## reduced-density amorphous InGaZnO4 (ρ = 4.75 g cm⁻³), O atom (bonded to 3 In; 3.11 Å from the defect) at an O vacancy holding one H (charge +1; as H on metal; the missing O was bonded to 2 In and 1 Zn; nearest metals In at 1.7 Å, In at 2.4 Å, Ga at 3.1 Å, Zn at 3.3 Å and In at 3.6 Å)
DFT (r2SCAN) results
remark: such values missed their lab check; a learned potential made the glass
¹⁷O QCC (C_Q): 5.73 MHz
asymmetry parameter η of the electric field gradient tensor: 0.67

## a-Ga2O3, O atom (bonded to 3 Ga; 2.32 Å from the defect) at an O vacancy holding two H (charge 0; as two H on metals; the missing O was bonded to 3 Ga; nearest metals Ga at 1.7 Å, Ga at 1.9 Å, Ga at 2.1 Å, Ga at 2.9 Å and Ga at 3.2 Å)
LAK on r2SCAN geometries results
remark: such values missed their lab check; a learned potential made the glass
¹⁷O QCC (C_Q): 5.42 MHz

## amorphous mixed oxide of indium, gallium and zinc in the atomic proportions 1:4:1, O atom (bonded to 1 In and 2 Ga; 3.10 Å from the defect) at an O vacancy (charge 0; the missing O was bonded to 3 Ga; nearest metals Ga at 1.6 Å, Ga at 1.7 Å, Ga at 2.4 Å, Ga at 2.8 Å and Ga at 3.2 Å)
DFT (r2SCAN) results
remark: such values missed their lab check; a learned potential made the glass
¹⁷O QCC (C_Q): 5.36 MHz
asymmetry parameter η of the electric field gradient tensor: 0.42

## amorphous mixed oxide of indium, gallium and zinc in the atomic proportions 1:1:2, O atom (bonded to 2 Ga and 1 Zn at 1.82 to 1.92 Å), pristine structure from quench run 2
LAK on r2SCAN geometries results
remark: such values missed their lab check; a learned potential made the glass
¹⁷O QCC (C_Q): 4.94 MHz

## amorphous In-Zn mixed oxide with a molar In-to-Zn ratio of 5:1, O atom (bonded to 4 In; to 3 In without the defect; 2.56 Å from the defect) at an O vacancy holding two H (charge 0; as two H on metals; the missing O was bonded to 3 In; nearest metals In at 2.0 Å, In at 2.1 Å, In at 2.3 Å, In at 2.8 Å and In at 3.3 Å)
LAK on r2SCAN geometries results
remark: such values missed their lab check; a learned potential made the glass
¹⁷O QCC (C_Q): 2.60 MHz

## amorphous In-Ga mixed oxide with a molar In-to-Ga ratio of 1:1, O atom (bonded to 3 In and 1 Ga; 3.36 Å from the defect) at interstitial H (charge +1; as a hydroxyl; nearest metals In at 2.6 Å, In at 2.7 Å, In at 2.7 Å, In at 3.0 Å and Ga at 3.0 Å)
HSE06 on r2SCAN geometries results
remark: such values missed their lab check; a learned potential made the glass; includes a lasting rearrangement of the glass
¹⁷O QCC (C_Q): 3.43 MHz

## amorphous mixed oxide of indium, gallium and zinc in the atomic proportions 5:1:3, O atom (bonded to 3 In; 3.38 Å from the defect) at an O vacancy (charge +2; the missing O was bonded to 3 In; nearest metals In at 2.3 Å, In at 2.6 Å, In at 2.6 Å, Zn at 2.9 Å and In at 2.9 Å)
LAK on r2SCAN geometries results
remark: such values missed their lab check; a learned potential made the glass
¹⁷O QCC (C_Q): 3.45 MHz

## amorphous mixed oxide of indium, gallium and zinc in the atomic proportions 4:2:3, O atom (bonded to 1 In and 3 Zn at 1.89 to 2.14 Å), pristine structure from quench run 4
r2SCAN with semicore states results
remark: such values missed their lab check; a learned potential made the glass
¹⁷O QCC (C_Q): -1.95 MHz